Simulation summary

1. bare Pt(111) surface, MoCl5 adsorbed on a full inhibitor layer of bis(dimethylamino)dimethylsilane (bound by SiMe2(NMe2)2 → SiC6H17N2* + ½ H2; 1.2 per nm²), 1.67 nm² periodic slab model: optB88-vdW//r2SCAN+rVV10 (remark: not checked against measurements; its electronic state is in doubt) molecular adsorption energy (negative if bound) -3.07 eV
2. trigonal Al₃Ni₂ (P3̄m1), one C atom captured by the Al monovacancy, lowest in energy of the symmetry-distinct Al sites: RPBE on rescaled r2SCAN geometries (remark: not checked against measurements) log10 of the vacancy-to-host-atom ratio at which half of the carbon is trapped at 100 °C -17.6, log10 of the vacancy-to-host-atom ratio at which half of the carbon is trapped at 400 °C -10.2, log10 of the vacancy-to-host-atom ratio at which half of the carbon is trapped at 800 °C -6.9
3. Si₄O₅N₂ on (001)-oriented Si, Si dangling bond (backed by three Si, a centre of the Pb family) near the interface, 0.9 Å into the Si from interface 1, total charge 0, reaction: Si-H + HF → Si-F + H2: HISS (remark: one path at one site in one model; not checked against measurements) relative energy of the transition structure (zero: neutral passivated defect alone + gaseous HF) 2.21 eV, EFS relative to isolated neutral passivated site + HF(g) 0.09 eV, reaction energy ΔEr with non-interacting reactants and non-interacting products -0.55 eV
4. aqueous conversion of [In(C2H3N3)(H2O)5]³⁺ (octahedral, singlet, ligand bound by 1 ring N, protonated at ring N) to [In(C2H3N3)(H2O)6]³⁺ (pentagonal bipyramidal, singlet, ligand bound by 1 ring N, protonated at ring N), balanced by liquid water; ligand, in any protonation state: 1,2,4-triazole: LC-ωPBE-D3(BJ)/SMD//B3LYP-D4 with no outer waters (remark: not checked against measurements) standard Gibbs energy difference (products − reactants) at 25 °C 15.8 kJ mol⁻¹